DFT results

When interstitial O in a bcc Mo Σ27 (1 -4 1)/(-11 -4 5) asymmetric GB with 35.4° misorientation (site no. 27 of 87 in order of increasing energy from a machine-learning potential, 0.79 solutes per nm²) is calculated with r2SCAN meta-GGA, the nearest-neighbour O–Mo spacing (minimum) is 2.03 angstrom, the Bader charge on the oxygen solute is -1.24 e and the oxygen solute atomic volume from Voronoi tessellation is 11.3 Å^3.